Formula & Symmetry & Theory & Remark & Result \\
\hline
tetragonal Cu₂FeInSe₄ & I-42m & r2SCAN & - & splitting between the top valence band and the next same-spin band 0.09 eV \\
tetragonal Ca₃ScGa₄ & P4/mmm & r2SCAN & metallic, and in good metals electrons carry most of the heat & Pugh ratio (K/G) 1.67; longitudinal sound velocity 4.67 km s⁻¹; shear sound velocity 2.70 km s⁻¹; v_m 2.99 km s⁻¹; Debye temperature 315 K; κ_L,min 0.70 W m⁻¹ K⁻¹ \\
rhombohedral K₄LiRh₃O₈ & R-3m & r2SCAN & - & average volume of potassium atoms by Bader partitioning 15.9 Å³; average volume of lithium atoms by Bader partitioning 3.2 Å³; average volume of rhodium atoms by Bader partitioning 12.0 Å³; average volume of oxygen atoms by Bader partitioning 12.1 Å³ \\
hexagonal CuGe & P6₃/mmc & r2SCAN & - & average volume of copper atoms by Bader partitioning 12.8 Å³; average volume of germanium atoms by Bader partitioning 17.7 Å³ \\